Computed values

With HSE06 on r²SCAN geometries, we obtain for a Ga atom (bonded to 5 O at 1.87 to 2.13 Å) in InGaZnO4 quenched into the amorphous state at 3 K ps⁻¹ (quenched structure 8, no defects) (remark: such values missed their lab check; a learned potential made the glass) a ⁷¹Ga QCC (C_Q) of 13.0 MHz.